| Crystal | Space group | Theory | Mean atomic volume [Å3/atom] |
|---|---|---|---|
| LiZr4Rh4Cu3Sn4 | P-43m | r2SCAN+rVV10 | 16.6 |
| Mo8O15N | P-1 | r²SCAN | 11.0 |